Simulation summary

Formula & Space group & Case & Theory & Remark & Result \\
\hline
Sc$_2$CoSnO$_6$ & R3 & - & DFT (r2SCAN) & - & lattice constant a 5.299 Å; lattice constant c 14.23 Å \\
Rh$_3$Ga$_2$S$_2$ & R-3m & - & DFT-PBEsol & - & formation energy -0.53 eV/atom \\
Ba2Au4Sn3Sb & C222 & Ag substituting for Au (site 1 of 3), 1 in 12 & hybrid DFT (HSE06) & - & substitution energy 0.40 eV \\
Mg2RuH4 & Cmcm & Sr substituting for Mg, 1 in 16 & r²SCAN0 & - & computed widest gap near the Fermi level 2.443 eV; computed gap between filled and empty levels 2.443 eV \\
CaInB$_2$O$_6$ & R-3 & silicon incorporated on the boron sublattice (SiB), substituted fraction x = 1/8 & PET-OMat-S (machine-learned potential) & - & substitution energy -1.39 eV \\
Cr$_4$Ru & - & film with its surfaces parallel to the (100) planes, slab thickness ca. 10 Å, Miller indices {210} in the underlying cubic lattice, W substitution at the outermost Cr positions & DFT-PBEsol & - & density of states within about 0.2 eV of the Fermi level 1.060 states/eV per atom \\
L10 CoPt & - & chromium incorporated on the platinum sublattice (CrPt), 12.5% Cr doping & PBEsol+DMFT & - & largest lasting moment of a d shell in the paramagnet 2.699 μB; largest instantaneous moment of a d shell 3.249 μB \\
Ag5Cu3 & P4mm & Cd substituting for Cu (site 1 of 3), 1 in 12 & hybrid DFT (HSE06) & doubtful: it includes the strain energy of another functional's geometry & substitution energy -0.22 eV \\